[rev-vdW-DF2+SOC] Mn2CoO6 in P-31m, sheet, 1 layer (remark: doubtful: the run may have ended in a false, metastable or unconverged electronic or spin state): net spin moment = 0.56 μB/atom
[vdW-DF-cx] Ir6 Ti5 V1 (001) surface in Immm, no. 71, t_film = 12.1 Å: net spin moment = 0.09 μB/atom